Computed values

At the PBEsol level, the band of the Mo-S stretch of SH bonded to Mo (mixed with the Mo-Cl stretch of Cl bonded to Mo; one mode per cell) at the reacting site after the step O-MoCl4* + H2S → O-MoCl3(SH)* + HCl (earlier: MoCl5 binds at O-H and loses Cl as HCl) on SiO$_{2}$(101) (α-cristobalite, 4.9 single silanols/nm²) (slab model with a cell area of 1.6 nm²) (remark: not checked against measurements; the product may have lower forms) shows an infrared intensity (per cell, field normal to the surface) of 1.3 km/mol.